compound & space group & case & functional & remark & result & observed \\
\hline
HfSSe & P21/m & - & HSE06@PBE & - & theoretical minimum direct band gap 1.551 eV & - \\
ordered AgBr0.25I0.75 & P3m1 & substitutional selenium impurity at the iodine site (Se_I) (site 1 of 3), 1 of 12 replaced & DFT (PBEsol) & doubtful: the moment doesn't fit the electron count, so bands are partly filled on this k-mesh & M_tot per cell 0.522 Bohr magnetons; maximum site-projected spin moment 0.088 Bohr magnetons & - \\
InTe & P-6m2 & sheet, 2 layers & PBE+D3(BJ) & - & average nearest-neighbor distance 2.824 Å; z_max − z_min of the atomic positions 14.30 Å; avg. interlayer spacing 8.707 Å & - \\
BiScAl2O6 & R3 & - & PBE+rVV10L & - & theoretical widest DOS gap near the Fermi level E_F 3.031 eV; theoretical electronic gap between occupied and empty levels 3.031 eV & - \\
hcp hafnium & - & (11-20) surface, 8.0-Å-thick slab & DFT (PBE) & - & average nearest-neighbor distance 3.017 Å; film thickness t from the outermost nuclear positions 6.112 Å; minimum atomic pair distance r_min 3.006 Å & - \\
InP (indium phosphide) & - & (110) surface, 22.9-Å-thick slab & DFT (PBEsol) & - & ionization potential 5.17 eV & ionisation energy = 5.69 eV (zincblende, (110) face, 300 K, photoemission) \\
C11b Cr2Al & I4/mmm & (100) surface, 7.3-Å-thick slab & DFT-LDA & doubtful & mean density of states in a window of roughly ±0.2 eV centred on E_F 1.174 states/eV per atom & - \\
FePtNi2 & Pmmm & (110) surface, 4.2-Å-thick slab & EAM (force field) & - & surface formation energy 2.22 J/m² & - \\
EuAlGa3 & I4mm & - & PET-OMat-S (machine-learned potential) & - & heat of formation -0.42 eV per atom & - \\
LiSc2Ga2 & P4/mbm & Y substituting for Sc, 1 in 12 & rev-vdW-DF2 & doubtful: it includes the strain energy of another functional's geometry & substitutional energy -0.03 eV & - \\
In (indium) & - & slab cut parallel to the (0001) plane, ~14 Å thick, outermost In replaced by Al & DFT (PBE) & - & work function 4.15 eV & - \\
ordered CuSe0.5Te0.5 & Pmm2 & - & r2SCAN+rVV10 & - & mean density of states in a window of roughly ±0.2 eV centred on E_F 0.420 states/eV per atom; mean Fermi speed 5.541 10⁵ m/s & - \\
Hf2NbN3 & Immm & - & SevenNet-l3i5 (machine-learned potential) & - & heat of formation -1.53 eV per atom & - \\
ordered Hf0.5Zr0.5SiO4 & I-4m2 & substitutional titanium impurity at the silicon site (Ti_Si) (site 1 of 2), 1 of 6 replaced & DFT (PBE) & doubtful: it includes the strain energy of another functional's geometry & substitutional energy -0.03 eV & - \\
ordered In0.5Ga0.5As0.5Sb0.5 & P3m1 & substitutional tin impurity at the antimony site (Sn_Sb), doped with 25% tin & DFT (PBE) & - & cell parameter a 4.323 Å; length of lattice vector c 7.370 Å; average bond length at the dopant site (4 nearest neighbors) 2.748 Å; per-atom volume change ΔV/V_0 -0.726 % & - \\
IrPd2NiGe2 & P4/nmm & - & PET-OMat-S (machine-learned potential) & - & G_Hill 31.85 GPa; E_Hill 89.59 GPa; elastic stiffness constant C11 188.6 GPa; elastic stiffness constant C12 133.4 GPa; elastic stiffness constant C13 138.9 GPa; elastic stiffness constant C33 252.7 GPa & - \\